Simulation summary

DFT-r2SCAN run on Ce-substituted beta-Ga2O3 (C2/m, Ga-site fraction 2.5%, dopant concentration 9.5×10²⁰ cm⁻³), neutral dopant in a periodic supercell, site coordinated by 6 O, undoped r2SCAN lattice parameters, without SOC (remark: not checked against measurements; dopant states pin the Fermi level, so the carrier count is an estimate) finished: mean energy of the lowest majority-spin Ce f level in the conduction band (above the valence band edge) = 3.58 eV, bottom of the lowest majority-spin Ce f level in the conduction band (above the valence band edge) = 3.57 eV, top of the lowest majority-spin Ce f level in the conduction band (above the valence band edge) = 3.58 eV, filling of the lowest majority-spin Ce f level in the conduction band = 81 %, share on Ce of the lowest majority-spin Ce f level in the conduction band = 97 %
LAK on r2SCAN geometries run on Ce-doped InGaZnO4 (R3m, 25% of Ga sites substituted, 3.1×10²¹ cm⁻³), crystalline, Ga and Zn in distinct layers, ordered neutral dopants, lattice constants fixed at pristine r2SCAN values, SOC neglected (remark: not checked against measurements; dopant states pin the Fermi level, so the carrier count is an estimate) finished: mean energy of the lowest majority-spin Ce f level in the conduction band (above the valence band edge) = 2.68 eV, bottom of the lowest majority-spin Ce f level in the conduction band (above the valence band edge) = 2.02 eV, top of the lowest majority-spin Ce f level in the conduction band (above the valence band edge) = 2.80 eV, filling of the lowest majority-spin Ce f level in the conduction band = 91 %, share on Ce of the lowest majority-spin Ce f level in the conduction band = 86 %
TASK on r2SCAN geometries run on heavily cerium-doped β-Ga2O3 (C2/m) with dopants occupying 8.33% of the gallium sites (3.2×10²¹ atoms/cm³), neutral dopant in a periodic supercell, site coordinated by 6 O, undoped r2SCAN lattice parameters, without SOC (remark: not checked against measurements; dopant states pin the Fermi level, so the carrier count is an estimate; the valence band edge is ill-defined) finished: mean energy of the lowest majority-spin Ce f level in the conduction band (above the valence band edge) = 4.74 eV, bottom of the lowest majority-spin Ce f level in the conduction band (above the valence band edge) = 4.70 eV, top of the lowest majority-spin Ce f level in the conduction band (above the valence band edge) = 4.75 eV, filling of the lowest majority-spin Ce f level in the conduction band = 91 %, share on Ce of the lowest majority-spin Ce f level in the conduction band = 97 %